First-principles data

When the band of the symmetric C-H stretch of CH3 bonded to Hf (one mode per cell) at the reacting site after the step O-H* + Hf(MeCp)2Me(OMe) → O-Hf(MeCp)Me(OMe)* + MeCpH on α-cristobalite SiO2(101) with 4.9 single silanols per nm² (1.6 nm² cell) is calculated with rev-vdW-DF2 (remark: not checked against measurements; the product may have lower forms), the infrared intensity (per cell, field normal to the surface) is 0.1 km/mol. When an O atom (neighbours Ga at 1.79 Å (which has 4 O), Zn at 1.96 Å (4 O), Zn at 1.99 Å (4 O)) in gallium zinc oxide (amorphous, 1 Ga per 1 Zn) (defect-free quenched configuration #4) is calculated with HSE06 ΔSCF on r2SCAN geometries (remark: not checked against measurements; a learned potential made the glass), the core-level O 1s binding-energy shift (relative to its element's mean in the defect-free film) is -0.58 eV. When a Zn atom (bonded to 4 O; 3.87 Å from the defect) at interstitial H (charge -1; as a hydroxyl; nearest metals Zn at 2.3 Å, Zn at 2.3 Å, Zn at 2.4 Å, Zn at 2.4 Å and Zn at 2.5 Å) in gallium zinc oxide (amorphous, 1 Ga per 5 Zn) is calculated with DFT-r2SCAN (remark: such values missed their lab check; a learned potential made the glass; it may ionize in a larger cell; metals trap two of the electrons, and in HSE06 such forms are almost never as stable as charge +1; includes a lasting rearrangement of the glass), the quadrupole coupling C_Q of ⁶⁷Zn is 30.4 MHz and the field-gradient asymmetry η is 0.35. We ran DFT-HSE06 on the Cd_{Ga}-Zn_{Ga} complex in wurtzite gallium(III) nitride (charge 0, spin 1, about C1 symmetry, nucleus: N with 2 Ga at 1.91 to 1.93 Å, 1 Zn at 2.02 Å and 1 Cd at 2.17 Å, with the most spin) and found that its principal ¹⁴N hyperfine value (smallest in size) is -1.18 MHz, its principal ¹⁴N hyperfine value (middle in size) is -4.02 MHz, its principal ¹⁴N hyperfine value (largest in size) is 35.6 MHz and its core-polarization part of the isotropic ¹⁴N hyperfine coupling is -14.5 MHz.